DFT results

Task: estimate the PET-MAD-S 1.6 (machine-learned potential) result for Ba$_{10}$CaLa in I4/mmm (remark: doubtful: the cell and its end members may not have kept one structure).
Answer: alloy formation enthalpy from the P4/mmm parent compounds Ba$_5$Ca and Ba$_5$La 6.915 meV per atom

Q: What does GGA-PBEsol give for ZrSn$_2$C$_3$ in Imm2?
A: The lowest ω$_{opt}$(Γ) (< 0 if imaginary) is 116.9 1/cm.

Task: estimate the HSE result for NiIn$_2$ in Fm-3m.
Answer: N(E) within ~0.2 eV of E$_F$ 0.348 states/eV per atom and Fermi velocity averaged over the Fermi surface 12.44 10⁵ m/s

Q: What does PET-OMat-S (machine-learned potential) give for VNb$_2$Mn$_3$ in P4/mmm (with the lattice vectors of TaNb$_2$Mn$_3$) (remark: without LO-TO splitting)?
A: The highest-frequency Γ mode without LO–TO splitting is 302 1/cm.

Task: estimate the r²SCAN result for LaSeO$_3$F in P-1 (-1.5% [001] uniaxial strain).
Answer: cell volume per atom 19.3 Å^3/atom

Q: What does PET-OMat-S (machine-learned potential) give for Mg$_2$InN in R-3m?
A: The compression modulus is 62 GPa.

Task: estimate the GGA-PBEsol result for AgCd2GaSeS3 in Cm.
Answer: compression modulus 63 GPa

Q: What does GGA-PBEsol give for HfTiMo6 in Cmmm (remark: without LO-TO splitting)?
A: The highest-frequency Γ mode without LO–TO splitting is 289 1/cm.